Simulation summary

compound; space group; functional; remark; calculated energy band gap [eV]
RbMnCrSe3; P21/m; HSE06; -; 1.9
La2Pd4BiSb3; P-4m2; r2SCAN; -; 0.0
Sr3(SH)4S; P-3m1; HSE06; -; 4.1
K2ZrI2Br4; C2/m; r2SCAN+rVV10; -; 2.7
Ge(NH3)2F4; P21/c; HSE06; -; 8.1
AgSeO4; C2/c; HSE06; -; 1.9
KNaTeCl6; P312; HSE06; -; 3.8
C17H13FO2; P-1; HSE06; -; 3.4
RbMgAlSb2; C2/m; HSE06; -; 1.3
C6H24B2CrN2; C2/c; r2SCAN+rVV10; -; 2.4
C16H11AgN4O3; P-1; HSE06; -; 2.4
V2Ni5Ir; Pbam; r2SCAN; -; 0.0
BiMnPa2O8; I-4; HSE06; -; 1.9
Na4CoIr3S8; R-3m; r2SCAN; -; 0.8
ZnPtAsO6; P-31c; HSE06; -; 0.0
Na2AgNiBr6; P1; HSE06; -; 0.8
Zr2MoO6; P-1; HSE06; -; 1.8
Ba3MgGe2O8; P-3; r2SCAN; -; 4.7
Y3AsS2; P-3m1; r2SCAN; -; 0.0
Fr2FeF6; I4/mmm; HSE06; -; 2.1
AgHI; C2/m; HSE06; -; 3.2
Ca2ThSi8O20; I422; HSE06; -; 6.8
Pd2AgAu3In3; P-62m; r2SCAN; -; 0.0
V3O2(BO3); P21212; HSE06; -; 1.2
C8H5ClN2O2; P21/c; HSE06; -; 3.0
LaSc2Co9; R-3m; HSE06; -; 0.0
hexagonal NiSe; P63/mmc; r2SCAN; -; 0.2
Li2SnGeSe4; Cm; HSE06; -; 2.1
K2Cd2O3; P21/c; HSE06; -; 1.9
TaNbAs4; Cm; r2SCAN; -; 0.0
RbKHg2As2; P-3m1; r2SCAN+rVV10; -; 0.0
CsDyZnSe3; Cmcm; HSE06; 4f levels left out; 3.0